Simulation summary

r²SCAN gives SrHg3 (space group P63/mmc) an average volume per atom of 27.4 A^3/atom.

r²SCAN predicts that CdHgZn6Se8 (space group Cm) has an average volume per atom of 24.3 A^3/atom.

SOGGA gives Sn3Si2 (space group Imma) an average volume per atom of 27.9 A^3/atom.

HSE gives Pd4Ni4Sn3Ge (space group Cm) (remark: doubtful: it relaxed to a cell whose proportions differ from the given one's by over 8%) an average volume per atom of 15.2 A^3/atom.

N12 predicts that Mg6STe3Se2 (space group C2/m) has an average volume per atom of 22.2 A^3/atom.

r²SCAN gives ScPt5Sb (space group P4/mmm) an average volume per atom of 17.3 A^3/atom.

PET-OMat-S (machine-learned potential) gives La2CoPtGe4 (space group Amm2) an average volume per atom of 20.5 A^3/atom.

rev-vdW-DF2 gives MnPdPtO6 (space group P312) an average volume per atom of 11.3 A^3/atom.